Computed values

We ran DFT (PBE) on MnTe in P6_3/mmc (remark: doubtful) and found that its average DOS within approximately ±0.2 eV of the Fermi level is 0.332 states/eV per atom.